DFT results

As₂BaO₈Zn₂ [P2₁/c, monoclinic], F on the O site (FO), site multiplicity 4, Wyckoff letter e, coordinates 0.44 0.64 0.62 by HSE => transition level above valence band (+1/-1) 3.37 eV, transition level below conduction band (+1/-1) 1.83 eV
BCoO₃ [R-3c, rhombohedral], O interstitial (Oᵢ), in equilibrium with the competing phases the host would decompose into by r²SCAN with HSE06 band edges (remark: further charges may be stable) => formation energy with Fermi level in mid gap 4.47 eV